Computed values

compound, symmetry, system, functional, remark, result
cubic yttrium oxide, -, "Co_Y, in its lowest form at each charge", HSE06, the supercell may bias an open shell's anisotropy; not checked against measurements, "change in defect formation energy at -1.5% volumetric strain under hydrostatic deformation, charge state 0 -177 meV; change in defect formation energy at +1.5% volumetric strain under hydrostatic deformation, charge state 0 166 meV; ΔE_f at -2% biaxial strain in the (001) plane, lowest-energy defect orientation, q = 0 -284 meV; ΔE_f at +2% biaxial strain in the (001) plane, lowest-energy defect orientation, q = 0 171 meV; ΔE_form (-1% strain, uniaxial stress ∥ [110], q = 0, most stable orientation) -77 meV; ΔE_form (+1% strain, uniaxial stress ∥ [110], q = 0, most stable orientation) 20 meV"
4H-SiC, P63mc, "S on C's site next to interstitial F, in its lowest form at each charge", HSE06, not checked against measurements, "change in defect formation energy at -1.5% volumetric strain under hydrostatic deformation, charge state 0 386 meV; change in defect formation energy at +1.5% volumetric strain under hydrostatic deformation, charge state 0 -375 meV; formation energy at -2% (001) biaxial strain relative to the unstrained crystal, q = 0 894 meV; formation energy at +2% (001) biaxial strain relative to the unstrained crystal, q = 0 -925 meV; ΔE_form (-1% strain, uniaxial stress ∥ [100], q = 0, most stable orientation) 172 meV; ΔE_form (+1% strain, uniaxial stress ∥ [100], q = 0, most stable orientation) -187 meV"
wurtzite zinc oxide, P6_3mc, "Cu_Zn–S_O, in its lowest form at each charge", HSE06, not checked against measurements, "ΔE^f (q = +1, E_F = E_v, hydrostatic, ΔV/V_0 = -1.5%) 170 meV; strain-induced shift in formation energy for the lowest-energy defect orientation, uniaxial stress along [100], +1% strain, q = +1, E_F = E_VBM -54 meV"
hexagonal germanium dioxide, -, "N_O–P_Ge, in its lowest form at each charge", HSE06, not checked against measurements, "change in defect formation energy at -1.5% volumetric strain under hydrostatic deformation, charge state 0 -31 meV; change in defect formation energy at +1.5% volumetric strain under hydrostatic deformation, charge state 0 31 meV; formation energy at -2% (001) biaxial strain relative to the unstrained crystal, q = 0 -40 meV; formation energy at +2% (001) biaxial strain relative to the unstrained crystal, q = 0 45 meV; ΔE_form (-1% strain, uniaxial stress ∥ [100], q = 0, most stable orientation) -20 meV; ΔE_form (+1% strain, uniaxial stress ∥ [100], q = 0, most stable orientation) -4 meV"
zinc-blende GaAs, F-43m, "Zn on Ga's site next to interstitial Li, in its lowest form at each charge", HSE06, -, "change in defect formation energy at -1.5% volumetric strain under hydrostatic deformation, charge state 0 48 meV; change in defect formation energy at +1.5% volumetric strain under hydrostatic deformation, charge state 0 -48 meV; ΔE_f at -2% biaxial strain in the (001) plane, lowest-energy defect orientation, q = 0 74 meV; ΔE_f at +2% biaxial strain in the (001) plane, lowest-energy defect orientation, q = 0 -74 meV; ΔE_form (-1% strain, uniaxial stress ∥ [110], q = 0, most stable orientation) 18 meV; ΔE_form (+1% strain, uniaxial stress ∥ [110], q = 0, most stable orientation) -20 meV"
β-gallium oxide, -, "Li_Ga–Ti_Ga, in its lowest form at each charge", HSE06, the supercell may bias an open shell's anisotropy; not checked against measurements, "ΔE^f (q = +1, E_F = E_v, hydrostatic, ΔV/V_0 = -1.5%) 76 meV; ΔE^f (q = +1, E_F = E_v, hydrostatic, ΔV/V_0 = +1.5%) -81 meV; strain-induced shift in formation energy under -2% in-plane biaxial strain on (001), q = +1, E_F = E_VBM 202 meV; strain-induced shift in formation energy under +2% in-plane biaxial strain on (001), q = +1, E_F = E_VBM -207 meV; formation energy relative to the unstrained crystal at -1% strain under [100] uniaxial stress, charge +1, Fermi energy at the valence band edge 81 meV; formation energy relative to the unstrained crystal at +1% strain under [100] uniaxial stress, charge +1, Fermi energy at the valence band edge -82 meV"
cubic BAs, F-43m, "Be on B's site, in its lowest form at each charge", HSE06, not checked against measurements, "ΔE^f (q = -1, E_F = E_v, hydrostatic, ΔV/V_0 = -1.5%) 73 meV; ΔE^f (q = -1, E_F = E_v, hydrostatic, ΔV/V_0 = +1.5%) -74 meV; strain-induced shift in formation energy under -2% in-plane biaxial strain on (001), q = -1, E_F = E_VBM 34 meV; strain-induced shift in formation energy under +2% in-plane biaxial strain on (001), q = -1, E_F = E_VBM -348 meV; formation energy relative to the unstrained crystal at -1% strain under [110] uniaxial stress, charge -1, Fermi energy at the valence band edge -35 meV; formation energy relative to the unstrained crystal at +1% strain under [110] uniaxial stress, charge -1, Fermi energy at the valence band edge -85 meV"
monoclinic ZrO2, P21/c, "N on O's site next to Y on Zr's site, in its lowest form at each charge", HSE06, not checked against measurements, "ΔE^f (q = +4, E_F = E_v, hydrostatic, ΔV/V_0 = -1.5%) 318 meV; ΔE^f (q = +4, E_F = E_v, hydrostatic, ΔV/V_0 = +1.5%) -362 meV; strain-induced shift in formation energy under -2% in-plane biaxial strain on (001), q = +4, E_F = E_VBM -30 meV; strain-induced shift in formation energy under +2% in-plane biaxial strain on (001), q = +4, E_F = E_VBM -402 meV; formation energy relative to the unstrained crystal at -1% strain under [100] uniaxial stress, charge +4, Fermi energy at the valence band edge 38 meV; formation energy relative to the unstrained crystal at +1% strain under [100] uniaxial stress, charge +4, Fermi energy at the valence band edge -53 meV"
cubic zinc telluride, -, "Co_Zn, in its lowest form at each charge", HSE06, not checked against measurements, "change in defect formation energy at -1.5% volumetric strain under hydrostatic deformation, charge state 0 -7 meV; change in defect formation energy at +1.5% volumetric strain under hydrostatic deformation, charge state 0 6 meV; ΔE_f at -2% biaxial strain in the (001) plane, lowest-energy defect orientation, q = 0 -10 meV; ΔE_f at +2% biaxial strain in the (001) plane, lowest-energy defect orientation, q = 0 6 meV; ΔE_form (-1% strain, uniaxial stress ∥ [110], q = 0, most stable orientation) -2 meV; ΔE_form (+1% strain, uniaxial stress ∥ [110], q = 0, most stable orientation) 2 meV"
monoclinic HfO2, P21/c, "Ba on Hf's site next to Nb on Hf's site, in its lowest form at each charge", HSE06, the supercell may bias an open shell's anisotropy; not checked against measurements, "ΔE^f (q = -2, E_F = E_v, hydrostatic, ΔV/V_0 = -1.5%) 338 meV; ΔE^f (q = -2, E_F = E_v, hydrostatic, ΔV/V_0 = +1.5%) -338 meV; strain-induced shift in formation energy under -2% in-plane biaxial strain on (001), q = -2, E_F = E_VBM 896 meV; strain-induced shift in formation energy under +2% in-plane biaxial strain on (001), q = -2, E_F = E_VBM -807 meV; formation energy relative to the unstrained crystal at -1% strain under [100] uniaxial stress, charge -2, Fermi energy at the valence band edge 183 meV; formation energy relative to the unstrained crystal at +1% strain under [100] uniaxial stress, charge -2, Fermi energy at the valence band edge -196 meV"
disilicon dinitride oxide, Cmc2_1, "Al_Si–N_O, in its lowest form at each charge", HSE06, the pair may not be bound; the supercell may bias an open shell's anisotropy; not checked against measurements, "ΔE^f (q = -1, E_F = E_v, hydrostatic, ΔV/V_0 = -1.5%) 149 meV; ΔE^f (q = -1, E_F = E_v, hydrostatic, ΔV/V_0 = +1.5%) -149 meV; strain-induced shift in formation energy under -2% in-plane biaxial strain on (001), q = -1, E_F = E_VBM 376 meV; strain-induced shift in formation energy under +2% in-plane biaxial strain on (001), q = -1, E_F = E_VBM -387 meV; formation energy relative to the unstrained crystal at -1% strain under [100] uniaxial stress, charge -1, Fermi energy at the valence band edge 87 meV; formation energy relative to the unstrained crystal at +1% strain under [100] uniaxial stress, charge -1, Fermi energy at the valence band edge -95 meV"
wurtzite beryllium oxide, -, "V_Be–V_Be, in its lowest form at each charge", HSE06, the spin is unsure; not checked against measurements, "ΔE^f (q = -1, E_F = E_v, hydrostatic, ΔV/V_0 = -1.5%) 105 meV; ΔE^f (q = -1, E_F = E_v, hydrostatic, ΔV/V_0 = +1.5%) -122 meV; strain-induced shift in formation energy under -2% in-plane biaxial strain on (001), q = -1, E_F = E_VBM 163 meV; strain-induced shift in formation energy under +2% in-plane biaxial strain on (001), q = -1, E_F = E_VBM -433 meV; strain-induced shift in formation energy for the lowest-energy defect orientation, uniaxial stress along [100], -1% strain, q = -1, E_F = E_VBM 36 meV; strain-induced shift in formation energy for the lowest-energy defect orientation, uniaxial stress along [100], +1% strain, q = -1, E_F = E_VBM -80 meV"
alpha-alumina, -, "Cl_O–Si_Al, in its lowest form at each charge", HSE06, not checked against measurements, "change in defect formation energy at -1.5% volumetric strain under hydrostatic deformation, charge state 0 459 meV; change in defect formation energy at +1.5% volumetric strain under hydrostatic deformation, charge state 0 -456 meV; formation energy at -2% (001) biaxial strain relative to the unstrained crystal, q = 0 1011 meV; formation energy at +2% (001) biaxial strain relative to the unstrained crystal, q = 0 -1043 meV; ΔE_form (-1% strain, uniaxial stress ∥ [100], q = 0, most stable orientation) 150 meV; ΔE_form (+1% strain, uniaxial stress ∥ [100], q = 0, most stable orientation) -212 meV"
wurtzite gallium nitride, P6_3mc, "Ge_Ga–N_i, in its lowest form at each charge", HSE06, the pair may not be bound; not checked against measurements, "ΔE^f (q = +2, E_F = E_v, hydrostatic, ΔV/V_0 = -1.5%) 243 meV; ΔE^f (q = +2, E_F = E_v, hydrostatic, ΔV/V_0 = +1.5%) -236 meV; strain-induced shift in formation energy under -2% in-plane biaxial strain on (001), q = +2, E_F = E_VBM 587 meV; strain-induced shift in formation energy under +2% in-plane biaxial strain on (001), q = +2, E_F = E_VBM -297 meV; strain-induced shift in formation energy for the lowest-energy defect orientation, uniaxial stress along [100], -1% strain, q = +2, E_F = E_VBM 135 meV; strain-induced shift in formation energy for the lowest-energy defect orientation, uniaxial stress along [100], +1% strain, q = +2, E_F = E_VBM -45 meV"
HZO, Pc, "La_Zr–Y_Zr, an ordered alloy, in its lowest form at each charge", HSE06, the pair may not be bound; not checked against measurements, "ΔE^f (q = -2, E_F = E_v, hydrostatic, ΔV/V_0 = -1.5%) 446 meV; ΔE^f (q = -2, E_F = E_v, hydrostatic, ΔV/V_0 = +1.5%) -423 meV; strain-induced shift in formation energy under -2% in-plane biaxial strain on (001), q = -2, E_F = E_VBM 735 meV; strain-induced shift in formation energy under +2% in-plane biaxial strain on (001), q = -2, E_F = E_VBM -659 meV; formation energy relative to the unstrained crystal at -1% strain under [100] uniaxial stress, charge -2, Fermi energy at the valence band edge 54 meV; formation energy relative to the unstrained crystal at +1% strain under [100] uniaxial stress, charge -2, Fermi energy at the valence band edge -51 meV"
zinc-blende aluminum arsenide, F-43m, "Be_Al–V_As, in its lowest form at each charge", HSE06, not checked against measurements, "change in defect formation energy at -1.5% volumetric strain under hydrostatic deformation, charge state 0 -169 meV; change in defect formation energy at +1.5% volumetric strain under hydrostatic deformation, charge state 0 147 meV; ΔE_f at +2% biaxial strain in the (001) plane, lowest-energy defect orientation, q = 0 172 meV; ΔE_form (+1% strain, uniaxial stress ∥ [110], q = 0, most stable orientation) 15 meV"
cubic diamond (carbon), -, "Ge_C–Mg_C, in its lowest form at each charge", HSE06, -, "ΔE^f (q = +1, E_F = E_v, hydrostatic, ΔV/V_0 = -1.5%) 780 meV; ΔE^f (q = +1, E_F = E_v, hydrostatic, ΔV/V_0 = +1.5%) -766 meV; strain-induced change in formation energy of the defect in charge state +1 with the Fermi level at the valence band maximum, most favourable orientation, (001) biaxial strain of -2% 1875 meV; strain-induced change in formation energy of the defect in charge state +1 with the Fermi level at the valence band maximum, most favourable orientation, (001) biaxial strain of +2% -1675 meV; strain-induced shift in formation energy for the lowest-energy defect orientation, uniaxial stress along [110], -1% strain, q = +1, E_F = E_VBM 314 meV; strain-induced shift in formation energy for the lowest-energy defect orientation, uniaxial stress along [110], +1% strain, q = +1, E_F = E_VBM -572 meV"
c-indium oxide, -, "W_In–Zn_In, in its lowest form at each charge", HSE06, not checked against measurements, "ΔE^f (q = +2, E_F = E_v, hydrostatic, ΔV/V_0 = -1.5%) -63 meV; ΔE^f (q = +2, E_F = E_v, hydrostatic, ΔV/V_0 = +1.5%) 50 meV; strain-induced change in formation energy of the defect in charge state +2 with the Fermi level at the valence band maximum, most favourable orientation, (001) biaxial strain of -2% -83 meV; strain-induced change in formation energy of the defect in charge state +2 with the Fermi level at the valence band maximum, most favourable orientation, (001) biaxial strain of +2% 36 meV; strain-induced shift in formation energy for the lowest-energy defect orientation, uniaxial stress along [110], -1% strain, q = +2, E_F = E_VBM -23 meV; strain-induced shift in formation energy for the lowest-energy defect orientation, uniaxial stress along [110], +1% strain, q = +2, E_F = E_VBM -13 meV"
rock-salt magnesium oxide, -, "Ga_Mg–N_O, in its lowest form at each charge", HSE06, not checked against measurements, "change in defect formation energy at -1.5% volumetric strain under hydrostatic deformation, charge state 0 29 meV; change in defect formation energy at +1.5% volumetric strain under hydrostatic deformation, charge state 0 -27 meV; ΔE_f at -2% biaxial strain in the (001) plane, lowest-energy defect orientation, q = 0 32 meV; ΔE_f at +2% biaxial strain in the (001) plane, lowest-energy defect orientation, q = 0 -95 meV; ΔE_form (-1% strain, uniaxial stress ∥ [110], q = 0, most stable orientation) 8 meV; ΔE_form (+1% strain, uniaxial stress ∥ [110], q = 0, most stable orientation) -22 meV"
CaF2, Fm-3m, "La on Ca's site next to a vacancy of F, in its lowest form at each charge", HSE06, the supercell may bias an open shell's anisotropy; not checked against measurements, "ΔE^f (q = -1, E_F = E_v, hydrostatic, ΔV/V_0 = -1.5%) 151 meV; ΔE^f (q = -1, E_F = E_v, hydrostatic, ΔV/V_0 = +1.5%) -149 meV; strain-induced change in formation energy of the defect in charge state -1 with the Fermi level at the valence band maximum, most favourable orientation, (001) biaxial strain of -2% 208 meV; strain-induced change in formation energy of the defect in charge state -1 with the Fermi level at the valence band maximum, most favourable orientation, (001) biaxial strain of +2% -426 meV; strain-induced shift in formation energy for the lowest-energy defect orientation, uniaxial stress along [110], -1% strain, q = -1, E_F = E_VBM 28 meV; strain-induced shift in formation energy for the lowest-energy defect orientation, uniaxial stress along [110], +1% strain, q = -1, E_F = E_VBM -54 meV"
rutile SnO2, P42/mnm, "Ir on Sn's site, in its lowest form at each charge", HSE06, the supercell may bias an open shell's anisotropy; not checked against measurements, "ΔE^f (q = +1, E_F = E_v, hydrostatic, ΔV/V_0 = -1.5%) -102 meV; ΔE^f (q = +1, E_F = E_v, hydrostatic, ΔV/V_0 = +1.5%) 97 meV; strain-induced shift in formation energy under -2% in-plane biaxial strain on (001), q = +1, E_F = E_VBM -235 meV; strain-induced shift in formation energy under +2% in-plane biaxial strain on (001), q = +1, E_F = E_VBM 194 meV; formation energy relative to the unstrained crystal at -1% strain under [100] uniaxial stress, charge +1, Fermi energy at the valence band edge -25 meV; formation energy relative to the unstrained crystal at +1% strain under [100] uniaxial stress, charge +1, Fermi energy at the valence band edge 20 meV"
beta-silicon nitride, -, "Hf_Si–O_i, in its lowest form at each charge", HSE06, not checked against measurements, "change in defect formation energy at -1.5% volumetric strain under hydrostatic deformation, charge state 0 343 meV; change in defect formation energy at +1.5% volumetric strain under hydrostatic deformation, charge state 0 -338 meV; formation energy at -2% (001) biaxial strain relative to the unstrained crystal, q = 0 518 meV; formation energy at +2% (001) biaxial strain relative to the unstrained crystal, q = 0 -573 meV; ΔE_form (-1% strain, uniaxial stress ∥ [100], q = 0, most stable orientation) 36 meV; ΔE_form (+1% strain, uniaxial stress ∥ [100], q = 0, most stable orientation) -116 meV"
diamond cubic silicon, Fd-3m, "S_Si–O_i, in its lowest form at each charge", HSE06, -, "ΔE^f (q = +2, E_F = E_v, hydrostatic, ΔV/V_0 = -1.5%) 102 meV; ΔE^f (q = +2, E_F = E_v, hydrostatic, ΔV/V_0 = +1.5%) -101 meV; strain-induced change in formation energy of the defect in charge state +2 with the Fermi level at the valence band maximum, most favourable orientation, (001) biaxial strain of -2% 344 meV; strain-induced change in formation energy of the defect in charge state +2 with the Fermi level at the valence band maximum, most favourable orientation, (001) biaxial strain of +2% 148 meV; strain-induced shift in formation energy for the lowest-energy defect orientation, uniaxial stress along [110], -1% strain, q = +2, E_F = E_VBM 135 meV; strain-induced shift in formation energy for the lowest-energy defect orientation, uniaxial stress along [110], +1% strain, q = +2, E_F = E_VBM -14 meV"
alpha-quartz silica, P3_221, "Ge_Si–Cu_i, in its lowest form at each charge", HSE06, the supercell may bias an open shell's anisotropy; not checked against measurements, "ΔE^f (q = +2, E_F = E_v, hydrostatic, ΔV/V_0 = -1.5%) 6 meV; ΔE^f (q = +2, E_F = E_v, hydrostatic, ΔV/V_0 = +1.5%) 6 meV; strain-induced shift in formation energy under -2% in-plane biaxial strain on (001), q = +2, E_F = E_VBM 70 meV; strain-induced shift in formation energy under +2% in-plane biaxial strain on (001), q = +2, E_F = E_VBM -8 meV; strain-induced shift in formation energy for the lowest-energy defect orientation, uniaxial stress along [100], -1% strain, q = +2, E_F = E_VBM -10 meV; strain-induced shift in formation energy for the lowest-energy defect orientation, uniaxial stress along [100], +1% strain, q = +2, E_F = E_VBM -16 meV"